a free-standing (100) film of 6 cation layers cut from monoclinic (P21/c) ZrO2, with 1 × (O replaced by 2 Cl) on each face per 28 Å² cell
functional: PBEsol on r2SCAN+rVV10 geometries
remark: not checked against measurements
surface energy γ (mean of both faces, relative to the crystal and free HCl and H2O at 0 K): 0.84 J/m2
energy above the monoclinic bulk (space group P21/c), with HCl and H2O referenced to the free molecules at 0 K: 243.2 meV per cation
ΔE per O → 2 Cl exchange vs. the bare slab (HCl in, H2O out, negative if favorable): -1.301 eV
absolute difference in E_vac between the top and bottom surfaces: 0.00 eV

6-cation-layer unsupported (001) slab of anatase TiO2 (space group I41/amd), 2×2 cell, with 6 H2O taken up on each face per 57 Å² cell
functional: PBEsol on r2SCAN+rVV10 geometries
remark: the same calculation in r2SCAN+rVV10 missed its lab check
surface energy γ (mean of both faces, relative to the crystal and free H2O at 0 K): -0.54 J/m2
adsorption energy per H2O relative to the bare film (negative if favorable): -0.972 eV

unsupported (110) nanosheet of 9 cation layers taken from cubic rock-salt ZnO (Fm-3m), bare
functional: r2SCAN+rVV10
remark: not checked against measurements
surface energy γ (mean of both faces): 2.02 J/m2
energy relative to bulk wurtzite (P63mc): 507.8 meV per cation
energy of the crystal that it was cut from relative to the bulk wurtzite (P63mc) phase: 148.0 meV per cation
absolute difference in E_vac between the top and bottom surfaces: 0.00 eV

a free-standing (011) film of 16 cation layers cut from monoclinic (P21/c) Hf0.5Zr0.5O2, Hf and Zr in alternate planes, bare
functional: LDA on r2SCAN+rVV10 geometries
remark: not checked against measurements
surface energy γ (mean of both faces): 1.76 J/m2
total energy relative to the bulk m-phase (P21/c): 257.7 meV per cation
absolute difference in E_vac between the top and bottom surfaces: 0.04 eV

free-standing HfO2 slab (parent phase: monoclinic P21/c, orientation: (001), cation layers: 6), bare
functional: one-shot HSE06 on r2SCAN+rVV10 orbitals and geometries
remark: not checked against measurements
surface energy γ (mean of both faces): 1.62 J/m2
total energy relative to the bulk m-phase (P21/c): 443.3 meV per cation

free-standing wurtzite (P6_3mc) GaN(11-20) slab with 10 cation layers, with 1 HCl taken up on each face per 29 Å² cell
functional: PBEsol on r2SCAN+rVV10 geometries
remark: not checked against measurements
surface energy γ (mean of both faces, relative to the crystal and free HCl at 0 K): 0.46 J/m2
total energy referenced to the bulk P63mc wurtzite crystal and isolated HCl molecules (T = 0 K): 82.8 meV per cation
adsorption energy per HCl relative to the bare film (negative if favorable): -2.502 eV